Calculated properties

Formula	Symmetry	System	Method	Remark	Result
Ru(10-10) surface carrying 2.2 adsorbed fluorine atoms per nm², with no termination before adsorption	-	reaction HF(g) → F(surface) + 1/2 H2(g), surface unit cell of 0.92 nm²	RPBE//r2SCAN+rVV10	r2SCAN+rVV10 missed its lab check; not fully relaxed; r2SCAN+rVV10's magnetism here may be an artefact	mean differential reaction energy over the range from zero to this coverage -0.38 eV
a single Co adatom at a B step (with a triangular microfacet) of Au(111)	-	-	transition-state theory on PBEsol with r2SCAN+rVV10's prefactor	the same calculation in r2SCAN+rVV10 missed its lab check on barriers; only a scale, as the barrier is under 3 kT	terrace hopping rate per path at 250 °C 1.9e+11 s⁻¹; terrace hopping rate per path at 400 °C 3e+11 s⁻¹
amorphous Ga-Zn-O with Ga:Zn = 5:1	-	O atom (bonded to 3 Ga at 1.86 to 1.96 Å) (the highest in coupling of 3 such), pristine structure from quench run 8	r2SCAN with semicore states	such values missed their lab check; a learned potential made the glass	¹⁷O QCC (C_Q) 6.70 MHz
CH2CNH adsorbed on Al/Cu-terminated η2-CuAl(001) (axes b < c < a)	-	-	r2SCAN+rVV10//rev-vdW-DF2	the same calculation in rev-vdW-DF2 missed its lab check on binding energies	free energy of adsorption with harmonic vibrational contributions at 200 °C and 10 Pa -1.46 eV; free energy of adsorption with harmonic vibrational contributions at 300 °C and 10 Pa -1.17 eV; free energy of adsorption with harmonic vibrational contributions at 400 °C and 10 Pa -0.89 eV
an extra Nb atom in amorphous Ta40W35Si25	-	relaxed from the largest voids, mean over sites	r2SCAN	a learned potential made the glass	Nb Bader charge in the transition state for the lowest-barrier migration hop 0.47 e; VB(Nb) at the TS of the lowest-Ea hop 15.4 Å^3; m_Nb at the transition state (TS) of the lowest-barrier hop 0 Bohr magnetons; nearest-neighbour distance of Nb at the saddle point of the lowest-barrier hop 2.52 Å
clean Si-Co-Si trilayer-terminated CoSi2(111)	-	F atom (bonded to Si of the surface; one of 3 alike) of reacted ClF3 (split into Cl (on Si) and 3 × F (on Si)), at a coverage of 0.91/nm²	r2SCAN ΔSCF on r2SCAN+rVV10 geometries	not checked against measurements; other products may be lower	ΔEB(F 1s) + Φ(adsorbate-free surface), relative to the average over 3 F bonded to Cl in gaseous ClF3 -2.87 eV; initial-state part of the F 1s shift (relative to F bonded to Cl in gaseous ClF3, a mean over 3 such atoms, after adding the adsorbate-free surface's work function) -1.03 eV; final-state (screening) part of the F 1s shift (relative to F bonded to Cl in gaseous ClF3, a mean over 3 such atoms, after adding the adsorbate-free surface's work function) -1.84 eV
excess nitrogen atom in a-Ta50C25N25	-	zero-point energy omitted, average of the model structures	RPBE on rescaled r2SCAN geometries	not checked against measurements; a cell of the glass isn't fully settled; the settled glass's own saddles weren't calculated, which makes the barrier unsure; leaves out a cell with no converged saddle; exchange with the host's own atoms wasn't searched, and may be easier; for H in metallic glasses such barriers are mostly above the measured ones; a learned potential made the glass	activation energy for permeation per atom relative to N2 gas 1.73 eV
baddeleyite-type hafnium dioxide	-	Li interstitial defect complexed with Sc substituting for Hf, charge +1, spin 1/2, about C1 symmetry, nucleus: O with 1 Li at 2.07 Å, 2 Hf at 2.08 to 2.16 Å and 1 Sc at 2.10 Å, 2.62 Å from the atom with the most spin	DD-PBE0 on HSE06 geometries	-	¹⁷O A_iso -15.0 MHz; ¹⁷O anisotropic HFCC A_aniso (A∥ = A_iso + 2A_aniso) -14.8 MHz; ¹⁷O CQ -2.15 MHz; Voronoi spin population of the atom 0.089 electrons
indium(III) nitride	-	Mn substituting for In	r2SCAN	-	dNN(Mn–N) at q = +2 1.82 Å; Mn off-site displacement, q = +2 0.01 Å
amorphous oxide with a metal composition of In:Ga:Zn = 2:1:3	-	O atom (bonded to 2 In, 1 Ga and 1 Zn; 3.23 Å from the defect) at an O vacancy (charge 0; the missing O was bonded to 3 In and 1 Zn; nearest metals Zn at 1.9 Å, In at 1.9 Å, In at 2.1 Å, In at 2.3 Å and Ga at 3.3 Å)	r2SCAN	such values missed their lab check; a learned potential made the glass	¹⁷O QCC (C_Q) -2.36 MHz; η (EFG) 0.57
P63mc 4H-SiC with 2.78% Cd occupancy of the Si sublattice (1.3×10²¹ cm⁻³)	-	r2SCAN cell dimensions of the dopant-free crystal, periodic neutral dopants, h site 4-fold coordinated by C, local point group 3m, spin-orbit effects excluded	LAK on r2SCAN geometries	not checked against measurements; another form is close in energy, and other methods may prefer it; one dopant per cell can't show mixed charge states	number of delocalized host-band carriers per dopant atom 0.00
cubic La2O3	Ia-3	interstitial Ru	DD-RSH-CAM	-	dNN(Ru–O) at q = +5 1.94 Å; dNN(Ru–O) at q = +4 1.93 Å; dNN(Ru–O) at q = +3 2.10 Å; dNN(Ru–O) at q = +2 2.19 Å; dNN(Ru–O) at q = +1 2.23 Å; dNN(Ru–O) at q = 0 2.13 Å